* single H_Si defect 1.5 Å beneath the Si-terminated IrSi(011) surface, axis setting b < a < c, H sits beside the vacancy centre, formation of the vacancy included: BEEF-vdW on rescaled rev-vdW-DF2 geometries (remark: the same calculation in rev-vdW-DF2 missed its lab check on pure metals) substitution energy (H taken from gaseous ½ H2, Si returned to solid Si) 2.57 eV
* cubic diamond (C), substitutional Cl (Cl_{C}), spin state with total moment 2 μB for defect charge +1 and 3 μB for defect charge 0: DD-r2SCAN (remark: the spin is unsure; such values missed their lab check) emission width at 0 K (electron capture at charge +1) 0.51 eV, emission width at 0 K (hole capture at charge 0) 0.42 eV
* amorphous oxide with a metal composition of In:Ga:Zn = 1:3:2, O atom (bonded to 1 Ga and 2 Zn; 3.75 Å from the defect) at interstitial H (charge +1; as a hydroxyl; nearest metals Ga at 2.4 Å, Zn at 2.6 Å, Ga at 2.7 Å, Ga at 2.9 Å and Zn at 3.0 Å): HSE06 on r2SCAN geometries (remark: such values missed their lab check; a learned potential made the glass) quadrupole coupling C_Q of ¹⁷O 4.38 MHz
* the reaction Ta(CH3)(NH)Cl2* → Ta(NH)Cl2* + CH3* on N-terminated ε-TaN(10-11): rev-vdW-DF2 (remark: this method missed its lab check; the barrier may be far too high, as the path may not begin at the reactant's lowest pose; DFT didn't follow the whole path) activation barrier from the adsorbed reactant 0.60 eV